Computed values

K6Tl2Pb7 (space group P1, #1) was studied in r²SCAN, where its theoretical density equals 5.31 g/cm^3, its decomposition energy (negative if stable) equals 31 meV/atom and its cohesive energy per atom equals 2.20 eV/atom.
Within r²SCAN, BiSbS2F2 (space group Cmc21) is found to have a theoretical density of 5.53 g/cm^3, a decomposition energy (negative if stable) of 53 meV/atom and a cohesive energy per atom of 3.38 eV/atom.
Within r²SCAN, VMo3 (space group Fm-3m, #225) is found to have a theoretical density of 9.38 g/cm^3, a decomposition energy (negative if stable) of -52 meV/atom, a cohesive energy per atom of 5.49 eV/atom and a total density of states (TDOS) at EF of 0.50 per eV per atom.
gamma-MoC (space group P-6m2) was studied in r²SCAN, where its theoretical density equals 8.67 g/cm^3, its decomposition energy (negative if stable) equals -59 meV/atom, its cohesive energy per atom equals 6.78 eV/atom and its total density of states (TDOS) at EF equals 0.19 per eV per atom. In experiments on MoC (P-6m2), the density is 8.774 g/cm³ (WC type, 298 K, theoretical, from lattice constants).
Within r²SCAN, SrPtGe (space group Pnma, #62) is found to have a theoretical density of 9.12 g/cm^3, a decomposition energy (negative if stable) of 142 meV/atom, a cohesive energy per atom of 4.64 eV/atom and a total density of states (TDOS) at EF of 0.49 per eV per atom.
Within GGA-PBE, Ba2P2O7 (space group C2/m, #12) is found to have a theoretical density of 3.95 g/cm^3, a decomposition energy (negative if stable) of 92 meV/atom and a cohesive energy per atom of 5.65 eV/atom. Experimentally, Ba2P2O7 (phase not stated) has a density of 3.9 g/cm³ (293 K).
Within r²SCAN, NbTcAl (space group Cmcm, #63) is found to have a theoretical density of 7.70 g/cm^3, a decomposition energy (negative if stable) of 83 meV/atom, a cohesive energy per atom of 5.81 eV/atom and a total density of states (TDOS) at EF of 0.79 per eV per atom.
YRu2Ge2 (space group I4/mmm) was studied in r²SCAN, where its theoretical density equals 8.21 g/cm^3, its decomposition energy (negative if stable) equals -91 meV/atom, its cohesive energy per atom equals 5.60 eV/atom and its total density of states (TDOS) at EF equals 0.44 per eV per atom.